We ran PET-OMAD-S+D3(BJ) (machine-learned potential) on HfNb2O7 (space group Pa-3, cubic) and found that its minimum optical phonon frequency ω_min at the Γ point (imaginary modes negative) is 43.37 cm^-1.

We ran r²SCAN on Ge4SiSn3 (space group Pmm2, orthorhombic) (pressure: 1.5 GPa) and found that its minimum optical phonon frequency ω_min at the Γ point (imaginary modes negative) is 40.13 cm^-1.